Calculated properties

## ordered ZnS0.4Te0.6 (space group I-4m2)
DFT-PBEsol results
elastic constant C13: 47.71 GPa
elastic constant C33: 77.73 GPa
elastic constant C44: 35.21 GPa
Hill-averaged Poisson ratio: 0.304
longitudinal wave velocity of the polycrystalline aggregate: 4.231 km/s
transverse sound velocity v_t of the polycrystalline aggregate: 2.246 km/s

## cesium zinc arsenide (CsZnAs) (space group P-6m2)
DFT-PBEsol results
elastic constant C13: 8.62 GPa
elastic constant C33: 52.04 GPa
elastic constant C44: 13.69 GPa
Hill-averaged Poisson ratio: 0.233
longitudinal wave velocity of the polycrystalline aggregate: 3.497 km/s
transverse sound velocity v_t of the polycrystalline aggregate: 2.064 km/s

## ordered MgS0.75Te0.25 (space group R3m)
DFT-PBEsol results
elastic constant C13: 33.39 GPa
elastic constant C33: 84.59 GPa
elastic constant C44: 12.07 GPa
Hill-averaged Poisson ratio: 0.358
longitudinal wave velocity of the polycrystalline aggregate: 5.158 km/s
transverse sound velocity v_t of the polycrystalline aggregate: 2.426 km/s

## LaLu2Cu intermetallic (space group P4mm)
DFT (LDA) results
elastic constant C13: 44.41 GPa
elastic constant C33: 72.08 GPa
elastic constant C44: 30.43 GPa
Hill-averaged Poisson ratio: 0.302
longitudinal wave velocity of the polycrystalline aggregate: 3.047 km/s
transverse sound velocity v_t of the polycrystalline aggregate: 1.622 km/s

## Ba3SSe2 (space group P-3m1)
DFT-PBEsol results
elastic constant C13: 31.51 GPa
elastic constant C33: 64.03 GPa
elastic constant C44: 32.73 GPa
Hill-averaged Poisson ratio: 0.264
longitudinal wave velocity of the polycrystalline aggregate: 3.883 km/s
transverse sound velocity v_t of the polycrystalline aggregate: 2.200 km/s

## PtPd2Cu (space group P4/mmm)
HSEsol results
elastic constant C13: 198.8 GPa
elastic constant C33: 264.5 GPa
elastic constant C44: 93.00 GPa
Hill-averaged Poisson ratio: 0.371
longitudinal wave velocity of the polycrystalline aggregate: 4.546 km/s
transverse sound velocity v_t of the polycrystalline aggregate: 2.061 km/s

## ordered ZnGa1.5Al0.5O4 (space group R-3m)
DFT-PBEsol results
elastic constant C13: 110.7 GPa
elastic constant C33: 337.5 GPa
elastic constant C44: 76.95 GPa
Hill-averaged Poisson ratio: 0.302
longitudinal wave velocity of the polycrystalline aggregate: 7.268 km/s
transverse sound velocity v_t of the polycrystalline aggregate: 3.871 km/s

## AlNbO4 (aluminum niobate) (space group I41md)
DFT-PBEsol results
elastic constant C13: 152.3 GPa
elastic constant C33: 451.9 GPa
elastic constant C44: 109.5 GPa
Hill-averaged Poisson ratio: 0.287
longitudinal wave velocity of the polycrystalline aggregate: 8.600 km/s
transverse sound velocity v_t of the polycrystalline aggregate: 4.702 km/s

## Ca3STe2 (space group I4/mmm)
DFT-PBEsol results
elastic constant C13: 16.37 GPa
elastic constant C33: 103.0 GPa
elastic constant C44: 21.91 GPa
Hill-averaged Poisson ratio: 0.233
longitudinal wave velocity of the polycrystalline aggregate: 4.562 km/s
transverse sound velocity v_t of the polycrystalline aggregate: 2.690 km/s

## TaRh2Zn intermetallic (space group I4/mmm)
DFT-HSE06 results
elastic constant C13: 205.9 GPa
elastic constant C33: 336.5 GPa
elastic constant C44: 125.0 GPa
Hill-averaged Poisson ratio: 0.320
longitudinal wave velocity of the polycrystalline aggregate: 5.347 km/s
transverse sound velocity v_t of the polycrystalline aggregate: 2.752 km/s

## Mg2PbSiAs4 (space group I-4)
BEEF-vdW results
elastic constant C13: 37.62 GPa
elastic constant C33: 62.64 GPa
elastic constant C44: 31.16 GPa
Hill-averaged Poisson ratio: 0.293
longitudinal wave velocity of the polycrystalline aggregate: 4.172 km/s
transverse sound velocity v_t of the polycrystalline aggregate: 2.257 km/s

## ScAgGa intermetallic (space group P-6m2)
DFT (LDA) results
elastic constant C13: 64.27 GPa
elastic constant C33: 125.5 GPa
elastic constant C44: 48.14 GPa
Hill-averaged Poisson ratio: 0.282
longitudinal wave velocity of the polycrystalline aggregate: 4.990 km/s
transverse sound velocity v_t of the polycrystalline aggregate: 2.751 km/s

## nickel copper silicide (NiCu2Si) (space group I-4m2)
DFT-PBEsol results
elastic constant C13: 180.1 GPa
elastic constant C33: 230.5 GPa
elastic constant C44: 87.73 GPa
Hill-averaged Poisson ratio: 0.366
longitudinal wave velocity of the polycrystalline aggregate: 5.794 km/s
transverse sound velocity v_t of the polycrystalline aggregate: 2.660 km/s

## tantalum ruthenium silicide (TaRu2Si) (space group P4/mmm)
DFT (LDA) results
elastic constant C13: 231.5 GPa
elastic constant C33: 412.3 GPa
elastic constant C44: 119.2 GPa
Hill-averaged Poisson ratio: 0.326
longitudinal wave velocity of the polycrystalline aggregate: 5.962 km/s
transverse sound velocity v_t of the polycrystalline aggregate: 3.027 km/s

## SrGaAlS4 (space group P4/nbm)
DFT-PBEsol results
elastic constant C13: 18.36 GPa
elastic constant C33: 115.9 GPa
elastic constant C44: 21.48 GPa
Hill-averaged Poisson ratio: 0.245
longitudinal wave velocity of the polycrystalline aggregate: 4.665 km/s
transverse sound velocity v_t of the polycrystalline aggregate: 2.713 km/s

## RhPdZnAl intermetallic (space group P4mm)
DFT-PBEsol results
elastic constant C13: 160.2 GPa
elastic constant C33: 234.5 GPa
elastic constant C44: 101.7 GPa
Hill-averaged Poisson ratio: 0.340
longitudinal wave velocity of the polycrystalline aggregate: 5.446 km/s
transverse sound velocity v_t of the polycrystalline aggregate: 2.682 km/s

## BaHN (space group I4mm)
DFT-PBEsol results
elastic constant C13: 28.07 GPa
elastic constant C33: 102.1 GPa
elastic constant C44: 8.31 GPa
Hill-averaged Poisson ratio: 0.332
longitudinal wave velocity of the polycrystalline aggregate: 3.941 km/s
transverse sound velocity v_t of the polycrystalline aggregate: 1.974 km/s

## Hf2WPd intermetallic (space group P4/mmm)
DFT-PBEsol results
elastic constant C13: 131.9 GPa
elastic constant C33: 237.1 GPa
elastic constant C44: 73.18 GPa
Hill-averaged Poisson ratio: 0.335
longitudinal wave velocity of the polycrystalline aggregate: 4.158 km/s
transverse sound velocity v_t of the polycrystalline aggregate: 2.070 km/s

## Sc2S2Te (space group P-3m1)
DFT-PBEsol results
elastic constant C13: 55.08 GPa
elastic constant C33: 112.2 GPa
elastic constant C44: 42.15 GPa
Hill-averaged Poisson ratio: 0.354
longitudinal wave velocity of the polycrystalline aggregate: 4.968 km/s
transverse sound velocity v_t of the polycrystalline aggregate: 2.365 km/s

## TiRh2Al intermetallic (space group I4/mmm)
DFT-PBEsol results
elastic constant C13: 173.8 GPa
elastic constant C33: 296.3 GPa
elastic constant C44: 109.9 GPa
unscreened plasma energy averaged over polarisation directions: 4.329 eV
c-axis Drude plasma frequency: 7.154 eV
ρ × λ (directional average): 14.70 10⁻¹⁶ Ω m²

## Al4NP3 (space group P-4m2)
DFT-PBEsol results
elastic constant C13: 79.63 GPa
elastic constant C33: 125.7 GPa
elastic constant C44: 63.83 GPa
Hill-averaged Poisson ratio: 0.284
estimated Vickers hardness (empirical correlation): 7.819 GPa
longitudinal wave velocity of the polycrystalline aggregate: 8.162 km/s

## ZnHgSi2O6 (space group R3)
DFT-PBEsol results
elastic constant C13: 114.9 GPa
elastic constant C33: 398.1 GPa
elastic constant C44: 94.55 GPa
Hill-averaged Poisson ratio: 0.278
longitudinal wave velocity of the polycrystalline aggregate: 7.219 km/s
transverse sound velocity v_t of the polycrystalline aggregate: 4.006 km/s

## SrLa2 (space group I4/mmm)
DFT-PBEsol results
elastic constant C13: 15.29 GPa
elastic constant C33: 37.48 GPa
elastic constant C44: 16.44 GPa
unscreened plasma energy averaged over polarisation directions: 2.931 eV
ω_p (basal plane): 3.370 eV
c-axis Drude plasma frequency: 1.748 eV

## francium sodium mercury sulfide (FrNaHgS2) (space group I-4m2)
DFT-PBEsol results
elastic constant C13: 14.21 GPa
elastic constant C33: 33.29 GPa
elastic constant C44: 10.20 GPa
Hill-averaged Poisson ratio: 0.266
longitudinal wave velocity of the polycrystalline aggregate: 2.630 km/s
transverse sound velocity v_t of the polycrystalline aggregate: 1.485 km/s